Calculated properties

According to HSE, CuZnTeI (I212121) has an average volume per atom of 29 A^3/atom.
At the r²SCAN level, hexagonal H3LaO3 (P6_3/m, #176) shows an average volume per atom of 10 A^3/atom.
According to r²SCAN, orthorhombic Ca2F5H2La (Imm2, #44) has an average volume per atom of 13 A^3/atom.
At the r²SCAN level, Lu2O(CO3)2 (P42/m) shows an average volume per atom of 15 A^3/atom.
At the r²SCAN level, tetragonal Ag2La2Lu3Pd2 (I4/mmm, #139) shows an average volume per atom of 24 A^3/atom.
According to r²SCAN, tetragonal AgLaLu2 (P4/mmm, #123) has an average volume per atom of 28 A^3/atom.
According to rev-vdW-DF2, orthorhombic Br4Na2OTi (Imm2, #44) has an average volume per atom of 26 A^3/atom.
At the r²SCAN level, Ac2Rh3Zn (R-3m) shows an average volume per atom of 20 A^3/atom.